Simulation summary

| compound | symmetry | theory | volume per atom [A^3/atom] |
|---|---|---|---|
| orthorhombic NiHfZrSi3 | No. 38 | HSE | 16.2 |